Simulation summary

Sn_Si substitutional defect at the (112) symmetric [1-10]-tilt grain boundary in C11b MoSi$_2$, energetically preferred site, 0.82 nm² of boundary area per solute atom; r²SCAN; smallest Sn-Si spacing around the Sn solute 2.59 Å; smallest Sn-Mo spacing around the Sn solute 2.77 Å; Sn solute charge from Bader analysis 0.33 e; V$_{Vor}$(Sn solute) 18.1 Å3